Computed values

compound, case, method, remark, absolute IR intensity A per cell (E-field perpendicular to the surface) [km/mol]
"SiO₂(101) (α-cristobalite, 4.9 single silanols/nm²)", "band of the O-H stretch of weakly hydrogen-bonded OH bonded to Si (the higher in wavenumber of 2 such; 2 modes per cell) at the reacting site before the step O-H* + Si(nPr)(OMe)3 → O-Si(OMe)3* + C3H8, supercell cross-section 1.6 nm²", PBEsol, not checked against measurements, 2.1